Calculated properties

Calculations on h-BN (P63/mmc) (-1.6% uniaxial strain along [1-100]) with rev-vdW-DF2 yield a wavenumber of the lowest-lying optical phonon at the Brillouin zone centre (negative if imaginary) of 33.58 cm⁻¹.
With MACE-MPA-0 (machine-learned potential), we obtain for rhombohedral InGa2AlSb4 (R3m, #160) a wavenumber of the lowest-lying optical phonon at the Brillouin zone centre (negative if imaginary) of 33.55 cm⁻¹.
Calculations on rhombohedral Co2Ni3Si10 (R-3m, #166) with PET-OMat-S (machine-learned potential) yield a wavenumber of the lowest-lying optical phonon at the Brillouin zone centre (negative if imaginary) of 58.85 cm⁻¹.
With GGA-PBE, we obtain for PbCu2O2 (I41/amd) a wavenumber of the lowest-lying optical phonon at the Brillouin zone centre (negative if imaginary) of -179.1 cm⁻¹.
With LDA, we obtain for tetragonal ordered W0.5Mo0.5O3 (P4mm, #99) a wavenumber of the lowest-lying optical phonon at the Brillouin zone centre (negative if imaginary) of -804.4 cm⁻¹.
Calculations on a freestanding sheet of molybdenum disulfide (uniaxial strain ε_yy = +0.8%, y in-plane and ⊥ shortest lattice vector) with GGA-PBEsol yield a wavenumber of the lowest-lying optical phonon at the Brillouin zone centre (negative if imaginary) of 284.3 cm⁻¹.
Calculations on Pt3Cu3Al2 (R-3m) with EAM (force field) yield a wavenumber of the lowest-lying optical phonon at the Brillouin zone centre (negative if imaginary) of 36.43 cm⁻¹.
With GGA-PBE, we obtain for hexagonal ordered FeSe0.5S0.5 (P-6m2, #187) (lattice fixed to that of Ti2SeS) a wavenumber of the lowest-lying optical phonon at the Brillouin zone centre (negative if imaginary) of 114.4 cm⁻¹.
Calculations on BaHfZn2 (P4/mmm) (-1% uniaxial strain along [110]) with SevenNet-l3i5 (machine-learned potential) (remark: doubtful: it relaxed to a cell whose proportions differ from the given one's by over 8%) yield a wavenumber of the lowest-lying optical phonon at the Brillouin zone centre (negative if imaginary) of 62.15 cm⁻¹.
With LDA, we obtain for 1T-titanium diselenide a wavenumber of the lowest-lying optical phonon at the Brillouin zone centre (negative if imaginary) of 144.0 cm⁻¹.
Calculations on monoclinic LaScCu2O4 (C2/m, #12) with SevenNet-0 (machine-learned potential) yield a wavenumber of the lowest-lying optical phonon at the Brillouin zone centre (negative if imaginary) of 66.45 cm⁻¹.
With SCAN, we obtain for Al3As2Sb (P3m1) a wavenumber of the lowest-lying optical phonon at the Brillouin zone centre (negative if imaginary) of 54.21 cm⁻¹.